{"compound": "In2SeS", "space_group": "P212121", "method": "r2SCAN+rVV10", "change of the mean refractive index with pressure [10⁻³ per GPa]": 194.67, "largest stress-optic coefficient [per TPa]": 138.4, "largest acousto-optic figure of merit for longitudinal sound [10⁻¹⁵ s³/kg]": 1191.9, "largest Brillouin figure n⁷p²/ρv [10⁻⁹ m² s/kg]": 7582.9}
{"compound": "fergusonite YNbO4", "space_group": "C2/c", "method": "r2SCAN+rVV10", "change of the mean refractive index with pressure [10⁻³ per GPa]": 3.19, "largest stress-optic coefficient [per TPa]": 9.97, "largest acousto-optic figure of merit for longitudinal sound [10⁻¹⁵ s³/kg]": 2.36, "largest Brillouin figure n⁷p²/ρv [10⁻⁹ m² s/kg]": 209}